DFT results

## rhombohedral NbReO6 (space group No. 146)
HSE results
calculated direct band gap: 3.23 eV